DFT results

wurtzite GaSb [P63mc], (10-10) surface, 7.5 Å film by PBEsol+D3(BJ) (remark: doubtful: it includes the strain energy of another functional's geometry) → surface energy 0.72 J/m2
Zr₂Hf₂C₃N [I4/mmm] by WC (remark: doubtful: it includes the strain energy of another functional's geometry) → energy of mixing from ZrHfN2 and ZrHfC2 in the P4/mmm structure -43.94 meV/atom
(0 1 0)-oriented ordered Hf₀.₂₅Zr₀.₇₅O₂ surface [Immm], 10.4 Å thick film by DFT (r2SCAN) → ionization potential 7.19 eV
(1 0 0)-oriented CaBe₂Ge₂ surface [P4/nmm], 10.1 Å thick film by PBEsol+D3(BJ) → work function 4.11 eV
(0 1 0)-oriented monoclinic Ga₂S₃ surface, 6.6 Å thick film by DFT-PBE → electron affinity 4.14 eV
BiSbTe₃ [R3m], two-dimensional (2D) nanosheet, 1-layer by PET-OMat-S+D3(BJ) (machine-learned potential) → formation energy -0.09 eV/atom
HfSiO4 [Cmmm] by HSE06@PBE → calculated widest gap near the Fermi level 3.779 eV, calculated gap between filled and empty levels 3.779 eV [measured: HfSiO4 (amorphous): band gap = 6.0 eV]
(0 1 0)-oriented CoNiB surface [Ima2], 7.4 Å thick film by DFT-PBEsol → surface energy 3.26 J/m2
AlBP₂ [Pmc2₁] by DFT-PBEsol (remark: doubtful: the gap is so narrow that the bands may be inverted) → electron effective mass 0.36 m_e
ordered Cd₀.₅Mg₀.₁₂₅Zn₀.₃₇₅Te [I4̄m2] by DFT (r2SCAN) → electron effective mass 0.12 m_e
WMoC [I-4m2] by DFT (r2SCAN) → density of states within about 0.2 eV of the Fermi level 0.391 states/eV per atom
(0 1 0)-oriented CuAu surface [C2/m], 13.7 Å thick film by DFT-PBE → work function 4.67 eV
MgRh6P4 [P-6m2], As substituting for P (9-fold site), 1 in 12 by SCAN → density of states within about 0.4 eV of the Fermi level 0.414 states/eV per atom
2H-MoTe2 [P63/mmc], Bi substituting for Mo, 1 in 8 by rev-vdW-DF2 (remark: doubtful: it includes the strain energy of another functional's geometry) → substitution energy 2.94 eV
ZrV₂Si₆ [C222] by DFT (r2SCAN) → density of states within about 0.4 eV of the Fermi level 0.325 states/eV per atom
RhCoAl₂ [P4/mmm] by DFT-PBE → density of states within about 0.2 eV of the Fermi level 0.339 states/eV per atom, mean Fermi velocity 3.714 10⁵ m/s, spin polarisation near the Fermi level 30.92 %, largest spin moment on one atom 0.308 μB